First-principles data

With HSE, we obtain for Rb3CeHo3Se8 [R-3m] (remark: 4f levels left out) a theoretical minimum vertical gap between the valence and conduction bands of 2.01 eV.
With r²SCAN, we obtain for Rb2K3OsO6 [C2/m] a theoretical minimum vertical gap between the valence and conduction bands of 0.27 eV and a theoretical band gap including spin-orbit coupling of 0.23 eV.
With r²SCAN+rVV10, we obtain for Cs3Ag2NpBr9 [P-3m1] a theoretical minimum vertical gap between the valence and conduction bands of 0.55 eV and a theoretical band gap including spin-orbit coupling of 0.43 eV.
Calculations on TlBi2Cl7 [P-1] with HSE yield a theoretical minimum vertical gap between the valence and conduction bands of 4.33 eV, a theoretical band gap including spin-orbit coupling of 3.34 eV and a theoretical min. direct gap (incl. SOC) of 3.41 eV.
With HSE, we obtain for Rb2TaNbO6 [Fm-3m] a theoretical minimum vertical gap between the valence and conduction bands of 3.05 eV, a theoretical band gap including spin-orbit coupling of 2.97 eV and a theoretical min. direct gap (incl. SOC) of 2.97 eV.
Calculations on CsHgInF6 [Imma] with HSE yield a theoretical minimum vertical gap between the valence and conduction bands of 3.96 eV, a theoretical band gap including spin-orbit coupling of 3.85 eV and a theoretical min. direct gap (incl. SOC) of 3.85 eV.
Calculations on K2PbUS4 [P2/m] with HSE yield a theoretical minimum vertical gap between the valence and conduction bands of 2.56 eV.
Calculations on C4H12Cl2FeO4 [P2_1/c] with HSE yield a theoretical minimum vertical gap between the valence and conduction bands of 4.11 eV.
With HSE, we obtain for La6FeCl11 [C2/m] a theoretical minimum vertical gap between the valence and conduction bands of 0.78 eV.
With HSE, we obtain for BaNp(PO4)2 [C2/c] a theoretical minimum vertical gap between the valence and conduction bands of 3.85 eV.
With HSE, we obtain for Cs3SrZn2F9 [P-3m1] a theoretical minimum vertical gap between the valence and conduction bands of 7.29 eV and a theoretical band gap including spin-orbit coupling of 7.28 eV.
With HSE, we obtain for CaSn2Br6 [C2/m] a theoretical minimum vertical gap between the valence and conduction bands of 3.21 eV, a theoretical band gap including spin-orbit coupling of 3.13 eV and a theoretical min. direct gap (incl. SOC) of 3.15 eV.
Calculations on Ge(SO4)2·2H2O [P2_1/c] with r²SCAN+rVV10 yield a theoretical minimum vertical gap between the valence and conduction bands of 5.20 eV.
With HSE, we obtain for Tl2MgCl3F [Immm] a theoretical minimum vertical gap between the valence and conduction bands of 3.40 eV, a theoretical band gap including spin-orbit coupling of 2.91 eV and a theoretical min. direct gap (incl. SOC) of 3.16 eV.
With HSE, we obtain for CaCuTi(PO4)3 [R3c] a theoretical minimum vertical gap between the valence and conduction bands of 2.33 eV.
With HSE, we obtain for AcIF2 [P-3m1] a theoretical minimum vertical gap between the valence and conduction bands of 5.40 eV, a theoretical band gap including spin-orbit coupling of 5.02 eV and a theoretical min. direct gap (incl. SOC) of 5.02 eV.
With HSE, we obtain for Cs3As2Cl9 [P-3m1] a theoretical minimum vertical gap between the valence and conduction bands of 3.20 eV and a theoretical band gap including spin-orbit coupling of 3.18 eV.
With r²SCAN, we obtain for KAgBe2F6 [C2/c] a theoretical minimum vertical gap between the valence and conduction bands of 3.71 eV.
With HSE, we obtain for Ag3TaS4 [Pmn2_1] a theoretical minimum vertical gap between the valence and conduction bands of 2.63 eV, a theoretical band gap including spin-orbit coupling of 2.38 eV and a theoretical min. direct gap (incl. SOC) of 2.59 eV.
Calculations on SrCl2·H2O [Pnma] with r²SCAN yield a theoretical minimum vertical gap between the valence and conduction bands of 5.88 eV.
Calculations on C12H6N4O2Zn [Pc] with HSE yield a theoretical minimum vertical gap between the valence and conduction bands of 3.12 eV and a theoretical band gap including spin-orbit coupling of 3.09 eV.
Calculations on RbKLi2S2 [P4mm] with HSE yield a theoretical minimum vertical gap between the valence and conduction bands of 3.97 eV and a theoretical band gap including spin-orbit coupling of 3.88 eV.
Calculations on CoV2O6·2H2O [Pnma] with HSE yield a theoretical minimum vertical gap between the valence and conduction bands of 3.24 eV.
With HSE, we obtain for CuGa5Te8 [P-42m] a theoretical minimum vertical gap between the valence and conduction bands of 1.00 eV, a theoretical band gap including spin-orbit coupling of 0.76 eV and a theoretical min. direct gap (incl. SOC) of 0.76 eV.